We ran r²SCAN on CaTcF6 (Fm-3m) and found that its density of states within about 0.2 eV of the Fermi energy is 1.927 states/eV per atom.

When ordered Na0.5Li1.5MnBr2Cl2 (Pm) is calculated with r²SCANh, the calculated VBM–CBM gap is 4.27 eV.

When a neutral Sn vacancy (next to 3 Si and 1 Sn) in ordered Sn0.1875Ge0.0625Si0.75 (Cm) (vs. pure elements, 32 atoms/cell) is calculated with GGA-PBEsol (remark: doubtful: it relaxed to a cell whose proportions differ from the given one's by over 8%), the formation energy E_f is 0.42 eV.

When a (11-20)-oriented surface of Hf2ZrC2N (P3m1) (thickness t = 6.5 Å) is calculated with r²SCAN+SOC, the work function φ is 3.13 eV.

When a (100)-oriented surface of V7Co (I4/mmm) (thickness t = 10.3 Å) is calculated with HSE, the calculated VBM–CBM gap is 0.00 eV.

We ran GGA-PBEsol on a (110) film of Ce4N2Se3 (~8 Å thick, outermost Se replaced by S) and found that its density of states within about 0.2 eV of the Fermi energy is 2.960 states/eV per atom, its spin polarization near E_F is 87.23 % and its highest spin moment of any atom is 0.756 μ_B.

We ran BEEF-vdW on pyrite-type LiO2 and found that its formation energy is -0.92 eV atom⁻¹.

When a Se atom occupying a Br lattice site (next to 2 Be) in CsBeBr3 (Cmc2_1) (1 out of 18) is calculated with GAM, the calculated largest gap near E_F is 3.120 eV and the calculated highest occupied to lowest unoccupied eigenvalue gap is 0.887 eV.

When a neutral O interstitial in Pt2Au13 (P-1) (30-atom cell, Pt-rich) is calculated with GGA-PBEsol, the formation energy E_f is 1.42 eV.

We ran r²SCAN on a neutral Sn-on-Na antisite defect in Na2SnF6 (P-31m) (supercell size: 27 atoms) and found that its mean outward NN displacement Δr around the defect is 0.036 Å and its maximum host-atom displacement is 0.392 Å.

We ran r²SCAN+rVV10 on a Pb atom occupying a Ge lattice site in Cu2CdGeSe2Te2 (C2) (1 out of 4) and found that its substitutional energy is 0.27 eV.

When the (101) surface of Ruddlesden-Popper Sr3Fe2O6 (I4/mmm) (11.2 Å film) is calculated with MS-PBEl (remark: not the ground state), the density of states within about 0.2 eV of the Fermi energy is 0.132 states/eV per atom, the spin polarization near E_F is -63.34 % and the highest spin moment of any atom is 3.913 μ_B.

We ran DFT-LDA on Ta substituting for Zn in wurtzite ZnSe (P63mc) (12.5% Ta) (remark: doubtful: the moment doesn't fit the electron count, so bands are partly filled on this k-mesh) and found that its net spin magnetisation per cell is 2.847 μ_B and its highest spin moment of any atom is 2.070 μ_B.

When Mn7RuN8 (P4/mmm) (two widely spaced dopants) is calculated with HSE (remark: not the ground state), the net spin magnetisation per cell is 54 μ_B and the highest spin moment of any atom is 3.790 μ_B.

When CaNbSn (I4/mmm) is calculated with r²SCAN, the a-axis length is 4.196 Å, the unit-cell parameter c is 16.93 Å, the crystallographic density D_x is 5.609 g/cm3, the mean nearest-neighbour distance is 2.997 Å and the mean bond length at the Sn site for 9-fold coordination is 3.068 Å.

We ran MACE-MPA-0 (machine-learned potential) on ordered Cd0.75Hg0.25S0.25Se0.75 (Amm2) and found that its bulk elastic modulus is 40 GPa.

We ran WC on a (10-11)-oriented surface of Y2C electride (R-3m) (thickness t = 12.2 Å) (remark: doubtful: it includes the strain energy of another functional's geometry) and found that its surface energy σ is 1.39 J/m2.

We ran HSEsol on a Fe atom occupying a Pt lattice site in L12-ordered CrPt3 (1 out of 24) and found that its density of states within about 0.4 eV of the Fermi energy is 0.555 states/eV per atom, its spin polarization near E_F is 24.55 %, its net spin magnetisation per cell is 30.12 μ_B and its highest spin moment of any atom is 3.453 μ_B.

When a (10-10)-oriented surface of Sc2Pd3Al (P-3m1) (thickness t = 11.7 Å) is calculated with r²SCAN-L, the work function φ is 3.78 eV.

We ran MACE-MPA-0 (machine-learned potential) on a neutral Au vacancy in Ba2AuO2Cl (R-3m) (42-atom cell, from the pure elements) and found that its formation energy E_f is 0.83 eV.

We ran GGA-PBEsol on the (010) surface of MgCdHg3Te5 (Imm2) (4.6 Å film) and found that its E_vac − E_VBM is 5.24 eV.

We ran GGA-PBEsol on P substituting for Te (next to 1 Bi and 5 Sb) in a sheet of BiSb3Se4Te2 (1 in 4) (remark: doubtful: the moment doesn't fit the electron count, so bands are partly filled on this k-mesh) and found that its net spin magnetisation per cell is 0.712 μ_B and its highest spin moment of any atom is 0.072 μ_B.

We ran r²SCAN+SOC on a neutral Al-on-W antisite defect in Ti4WAl2C3 (R3m) (vs. pure elements, 40 atoms/cell) and found that its formation energy E_f is 0.98 eV.

When a neutral Sn self-interstitial in MgZnSn3O8 (Cm) (vs. pure elements, 26 atoms/cell) is calculated with MACE-MPA-0 (machine-learned potential), the formation energy E_f is 3.16 eV.

We ran GGA-PBEsol on a (001) film of HfZr2Rh3 (~15 Å thick, indexed on the ordered crystal's axes, outermost Rh replaced by Ir) and found that its mean nearest-neighbour distance is 2.697 Å, its height difference Δz between the highest and lowest atoms is 12.50 Å and its d_NN between a substituted site and the rest of the film is 2.676 Å.

We ran GGA-PBEsol on a (100)-oriented surface of NbNiAl2 (I-4m2) (thickness t = 7.5 Å) and found that its surface energy σ is 2.01 J/m2.

When a Zr atom occupying a Ta lattice site in TaAs2 (C2/m) (10% Zr-doped) is calculated with N12, the calculated highest occupied to lowest unoccupied eigenvalue gap is 0.000 eV.

We ran BEEF-vdW on a (10-10)-oriented surface of Hf2RuAl3 (P6_3/mmc) (thickness t = 4.5 Å) and found that its calculated VBM–CBM gap is 0.00 eV.

When BaNb2O6 (Pbam) is calculated with r²SCAN, the a-axis length is 6.128 Å, the lattice parameter b is 10.47 Å, the unit-cell parameter c is 3.898 Å, the crystallographic density D_x is 5.568 g/cm3, the mean nearest-neighbour distance is 1.993 Å and the mean bond length at the Ba site for 10-fold coordination is 2.847 Å. Measurements on BaNb2O6 (orthorhombic) find a density of 5.44 g/cm³ (298 K).

We ran HSE on a (110)-oriented surface of RhNiCuZn (F-43m) (thickness t = 8.2 Å) and found that its calculated VBM–CBM gap is 0.00 eV.

When a Ti atom occupying a vanadium lattice site in V2MoMn (Fm-3m) (6.25% Ti-doped) is calculated with r²SCAN-L, the density of states within about 0.4 eV of the Fermi energy is 0.692 states/eV per atom.

We ran HSE on In5Sn6 (C2/m) (remark: doubtful: it includes the strain energy of another functional's geometry) and found that its formation energy is 0.11 eV atom⁻¹.